Computed values

1. tetragonal Sr₃Zr₂O₇ [#139]: r²SCAN modulus of rigidity 80 GPa, elastic modulus 202 GPa
2. monoclinic Na₂ZrS₃ [#12]: r²SCAN modulus of rigidity 32 GPa, elastic modulus 78 GPa
3. monoclinic RbSm(CO₃)₂ [#15]: r2SCAN+rVV10 modulus of rigidity 25 GPa, elastic modulus 67 GPa
4. hexagonal Y₆AlSi₂ [#189]: r²SCAN modulus of rigidity 40 GPa, elastic modulus 99 GPa
5. trigonal Y₂ScN₃ [#164]: r2SCAN+rVV10 modulus of rigidity 137 GPa, elastic modulus 329 GPa
6. cubic ordered Hf₀.₅Zr₀.₅W₂ [#216]: r²SCAN modulus of rigidity 97 GPa, elastic modulus 255 GPa
7. ZnBeTe2 [P-4m2]: r²SCAN modulus of rigidity 32 GPa, elastic modulus 81 GPa
8. Tb4PtZn3 [P4/mmm]: r²SCAN modulus of rigidity 37 GPa, elastic modulus 95 GPa
9. monoclinic Nd₄Cu₂O₇ [#12]: r2SCAN+U modulus of rigidity 50 GPa, elastic modulus 133 GPa
10. orthorhombic Ca₅Al [#62]: r²SCAN modulus of rigidity 10 GPa, elastic modulus 26 GPa
11. cubic Cu₆CrO₈ [#225]: r2SCAN+U modulus of rigidity 46 GPa, elastic modulus 126 GPa
12. SrFeTeO6 [C2]: r2SCAN+U modulus of rigidity 45 GPa, elastic modulus 117 GPa
13. orthorhombic MnFeB₂ [#38]: r²SCAN modulus of rigidity 188 GPa, elastic modulus 446 GPa
14. epsilon1-tricopper germanide [#59]: r²SCAN modulus of rigidity 52 GPa, elastic modulus 139 GPa
15. orthorhombic CaTh₂Bi₃ [#71]: r2SCAN+rVV10 modulus of rigidity 32 GPa, elastic modulus 82 GPa
16. MgAl2SnAs4 [I-42m]: r2SCAN+rVV10 modulus of rigidity 33 GPa, elastic modulus 84 GPa
17. hexagonal Sc₂SbTe [#194]: r2SCAN+rVV10 modulus of rigidity 43 GPa, elastic modulus 106 GPa
18. orthorhombic La₅B₄N₉ [#57]: r²SCAN modulus of rigidity 68 GPa, elastic modulus 173 GPa
19. monoclinic ordered Hf₀.₅Zr₂.₅C₂ [#12]: r²SCAN modulus of rigidity 103 GPa, elastic modulus 256 GPa
20. tetragonal Mg₂NF [#141]: r²SCAN modulus of rigidity 79 GPa, elastic modulus 192 GPa
21. high-temperature barium metagermanate: r²SCAN modulus of rigidity 26 GPa, elastic modulus 68 GPa
22. tetradymite-type Hf₂PTe₂ [#166]: r²SCAN modulus of rigidity 22 GPa, elastic modulus 54 GPa
23. tetragonal LiBa₂Ag₃Bi₄ [#99]: r²SCAN modulus of rigidity 16 GPa, elastic modulus 44 GPa
24. monoclinic AgTa₂Te₄ [#6]: r2SCAN+rVV10 modulus of rigidity 26 GPa, elastic modulus 69 GPa
25. orthorhombic ZnInAsSe [#31]: r²SCAN modulus of rigidity 29 GPa, elastic modulus 74 GPa
26. AgAlSeS [I212121]: r²SCAN modulus of rigidity 18 GPa, elastic modulus 49 GPa
27. orthorhombic Y₂TeS₂ [#71]: r2SCAN+rVV10 modulus of rigidity 25 GPa, elastic modulus 65 GPa
28. Ca2Ni3O8 [C2/m]: r²SCAN modulus of rigidity 61 GPa, elastic modulus 160 GPa
29. tetragonal NaInTe₂ [#122]: r2SCAN+rVV10 modulus of rigidity 5 GPa, elastic modulus 14 GPa
30. Ti₂AlC MAX phase: r²SCAN modulus of rigidity 124 GPa, elastic modulus 290 GPa; vs expt.: shear modulus = 118 GPa, Young's modulus = 277.6 GPa (polycrystal, 298 K, resonant ultrasound spectroscopy)
31. rhombohedral ordered Ga₀.₅Al₀.₅O [#166]: r²SCAN modulus of rigidity 134 GPa, elastic modulus 320 GPa
32. shandite Rh₃Sn₂S₂: r2SCAN+rVV10 modulus of rigidity 58 GPa, elastic modulus 151 GPa